Computed values

rhombohedral ScTiAs<sub>2</sub> (space group R-3m) by r2SCAN → calculated density 5.36 g/cc, decomposition energy (negative if stable) 52 meV atom⁻¹, atomization energy per atom 4.89 eV per atom, DOS(E<sub>F</sub>) 0.48 per eV per atom
orthorhombic Li<sub>6</sub>Zn<sub>5</sub>O<sub>8</sub> (space group F222) by r2SCAN → calculated density 4.27 g/cc, decomposition energy (negative if stable) 93 meV atom⁻¹, atomization energy per atom 3.80 eV per atom
monoclinic NaLi<sub>2</sub>Cu<sub>3</sub>O<sub>6</sub> (space group C2/m) by r2SCAN → calculated density 4.50 g/cc, decomposition energy (negative if stable) 25 meV atom⁻¹, atomization energy per atom 3.96 eV per atom
TaBr2F2 (space group P21/c) by r2SCAN+rVV10 → calculated density 5.64 g/cc, atomization energy per atom 4.68 eV per atom
tetragonal CoCrF<sub>6</sub> (space group I4/m) by r2SCAN+U → calculated density 3.59 g/cc, decomposition energy (negative if stable) 24 meV atom⁻¹
rhombohedral trinickel disulfide by r2SCAN → calculated density 6.07 g/cc, decomposition energy (negative if stable) -43 meV atom⁻¹, atomization energy per atom 4.41 eV per atom, DOS(E<sub>F</sub>) 0.40 per eV per atom [experiment: density = 5.867 g/cm³ (rhombohedral, 300 K), cohesive energy = 4.3 eV per atom]
tetragonal RbMn<sub>4</sub>AsS<sub>3</sub> (space group I4mm) by r2SCAN+rVV10 → calculated density 4.09 g/cc, decomposition energy (negative if stable) 82 meV atom⁻¹, atomization energy per atom 3.93 eV per atom
monoclinic NaHfI<sub>5</sub> (space group C2/m) by r2SCAN → calculated density 4.89 g/cc, atomization energy per atom 3.10 eV per atom
hexagonal YBiCl<sub>6</sub> (space group P-6) by r2SCAN+rVV10 → calculated density 4.37 g/cc, decomposition energy (negative if stable) 4 meV atom⁻¹, atomization energy per atom 3.80 eV per atom
hexagonal ZrBeB (space group P-6m2), no spin by r2SCAN → calculated density 5.23 g/cc, atomization energy per atom 5.83 eV per atom, DOS(E<sub>F</sub>) 0.41 per eV per atom
Ruddlesden–Popper Sr<sub>3</sub>V<sub>2</sub>O<sub>7</sub> by PBE → calculated density 5.25 g/cc, decomposition energy (negative if stable) 13 meV atom⁻¹, atomization energy per atom 5.87 eV per atom, DOS(E<sub>F</sub>) 0.30 per eV per atom
rhombohedral Co<sub>3</sub>FeSe<sub>8</sub> (space group R-3) by r2SCAN+rVV10 → calculated density 7.24 g/cc, decomposition energy (negative if stable) 17 meV atom⁻¹, atomization energy per atom 3.80 eV per atom, DOS(E<sub>F</sub>) 0.32 per eV per atom
tetragonal BeHfF<sub>6</sub> (space group I-4) by r2SCAN → calculated density 5.15 g/cc, decomposition energy (negative if stable) 135 meV atom⁻¹, atomization energy per atom 5.66 eV per atom
orthorhombic CsFeO<sub>2</sub> (space group Pnma) by r2SCAN → calculated density 4.92 g/cc, atomization energy per atom 4.55 eV per atom
monoclinic V(PO<sub>4</sub>)(OH) (space group C2/c) by r2SCAN → calculated density 3.31 g/cc, decomposition energy (negative if stable) -7 meV atom⁻¹, atomization energy per atom 5.31 eV per atom
TiCd (space group P4/mmm) by r2SCAN → calculated density 7.13 g/cc, decomposition energy (negative if stable) 19 meV atom⁻¹, atomization energy per atom 2.93 eV per atom, DOS(E<sub>F</sub>) 0.58 per eV per atom
triclinic Co<sub>3</sub>F<sub>10</sub> (space group P-1) by r2SCAN+U → calculated density 3.63 g/cc, decomposition energy (negative if stable) 11 meV atom⁻¹
Cu2B2SeS3 (space group P2221) by r2SCAN → calculated density 4.56 g/cc, atomization energy per atom 4.32 eV per atom
hexagonal Li<sub>7</sub>Rh (space group P6<sub>3</sub>/mmc) by r2SCAN → calculated density 1.98 g/cc, decomposition energy (negative if stable) 44 meV atom⁻¹, atomization energy per atom 2.06 eV per atom, DOS(E<sub>F</sub>) 0.33 per eV per atom
orthorhombic PaO<sub>2</sub>Cl (space group Cmcm) by r2SCAN+rVV10 → calculated density 8.02 g/cc, atomization energy per atom 6.83 eV per atom
monoclinic NaB<sub>3</sub>O<sub>5</sub> (sodium triborate) (space group Cc) by PBE → calculated density 1.88 g/cc, atomization energy per atom 6.30 eV per atom [experiment: (Na2O)0.25(B2O3)0.75 (alloy, amorphous): density = 2.266 g/cm³ (annealed glass, batch composition, Archimedes in kerosene)]
orthorhombic Y<sub>3</sub>Pt<sub>5</sub>Al<sub>6</sub> (space group Immm) by r2SCAN → calculated density 9.40 g/cc, decomposition energy (negative if stable) -13 meV atom⁻¹, atomization energy per atom 5.65 eV per atom, DOS(E<sub>F</sub>) 0.42 per eV per atom
rhombohedral FeV<sub>3</sub>O<sub>6</sub> (space group R3) by r2SCAN+U → calculated density 4.99 g/cc, decomposition energy (negative if stable) 8 meV atom⁻¹
orthorhombic CoPt<sub>3</sub>O<sub>6</sub> (space group Cmmm) by r2SCAN → calculated density 11.03 g/cc, decomposition energy (negative if stable) 43 meV atom⁻¹, atomization energy per atom 4.64 eV per atom
tetragonal Fe<sub>2</sub>Ir (space group I4/mmm) by r2SCAN → calculated density 12.97 g/cc, atomization energy per atom 5.65 eV per atom, DOS(E<sub>F</sub>) 0.50 per eV per atom
Co3MnO6 (space group R3) by PBE → calculated density 6.10 g/cc, decomposition energy (negative if stable) 45 meV atom⁻¹, atomization energy per atom 4.94 eV per atom, DOS(E<sub>F</sub>) 0.44 per eV per atom
MnGaF6 (space group P2/m) by r2SCAN+U → calculated density 3.74 g/cc
trigonal LiSr<sub>2</sub>Mg<sub>2</sub>N<sub>3</sub> (space group P3m1) by r2SCAN+rVV10 → calculated density 3.98 g/cc, decomposition energy (negative if stable) 52 meV atom⁻¹, atomization energy per atom 3.71 eV per atom
monoclinic PdHfS<sub>3</sub> (space group C2/m) by r2SCAN → calculated density 5.93 g/cc, decomposition energy (negative if stable) 145 meV atom⁻¹, atomization energy per atom 4.99 eV per atom, DOS(E<sub>F</sub>) 0.20 per eV per atom
AgNiF4 (space group C2/m) by r2SCAN+U → calculated density 5.17 g/cc
cubic Rb<sub>2</sub>CuFeF<sub>6</sub> (space group Fm-3m) by r2SCAN → calculated density 4.67 g/cc, decomposition energy (negative if stable) 44 meV atom⁻¹, atomization energy per atom 4.09 eV per atom
Na2VSiO5 (space group P4/nmm) by PBEsol → calculated density 3.24 g/cc